First-principles data

compound & case & theory & formed Si-Si bond length in the final state (FS) [Å] & d(Si-H) of the new bond, product [Å] \\
\hline
hydrogen-terminated Si(001)-2×1 surface, in-plane strain +3.0% (positive = tensile) & reaction Si3H8(g) + H* → SiH3* + Si2H6(g) (exchange with a surface group; the molecule's Si atom gives one of its own H atoms to the leaving group, and takes the surface's) at a surface Si atom, cell cross-section 2.51 nm² parallel to the surface & r²SCAN+rVV10 & 2.34 & 1.49 \\